First-principles data

crystal & symmetry & case & theory & remark & result \\
\hline
TiMo6Al & C2/m, monoclinic & neutral Mo vacancy (V_Mo) (next to 1 Al, 10 Mo and 3 Ti), 24 atoms per supercell & AM05 & - & density of states within about 0.4 eV of the Fermi level 0.861 states/eV per atom \\
Mg3WRh4(100) slab & I4/mmm, tetragonal & 10.9 Å thick film & r2SCAN+D3(BJ)-ATM & doubtful: it includes the strain energy of another functional's geometry & surface energy 2.2 J/m² \\
La6GeTe5 & C2/m, monoclinic & Se incorporated on the Te sublattice (Se_Te) (site 3 of 3), 1-in-15 replacement & DFT (r2SCAN) & - & density of states within about 0.4 eV of the Fermi level 0.546 states/eV per atom \\
TiVO4(010) slab & P21/m, monoclinic & 11.0 Å thick film & hybrid DFT (HSE06) & - & largest spin moment on one atom 1.490 μB \\